First-principles data

Crystal & Space group & Functional & Remark & Formation energy [eV atom⁻¹] & observed \\
\hline
tetragonal Pt$_2$Si & - & MS-B86bl & - & -0.7 & formation enthalpy = -213.4 kJ/mol \\
In3Al2NAs4 & Imm2 & SevenNet-l3i5 (machine-learned potential) & - & -0.3 & - \\
orthorhombic intermetallic Mo$_4$Ir$_3$Pt & #42 & LDA & doubtful: it includes the strain energy of another functional's geometry & -0.3 & - \\
Mn3AgN & P-4m2 & PBEsol & - & -0.1 & - \\
tetragonal intermetallic TiNbMoZn & #99 & PBEsol & - & -0.2 & - \\
MgRhNi2C & P4/mmm & PBEsol & - & -0.2 & - \\
cubic scandium platinum arsenide (ScPtAs) & #216 & RPA@r²SCAN & - & -1.2 & - \\
cubic magnesium silver platinum antimonide (Mg$_4$Ag$_3$PtSb$_4$) & #215 & HSE06 & doubtful: it includes the strain energy of another functional's geometry & -0.4 & - \\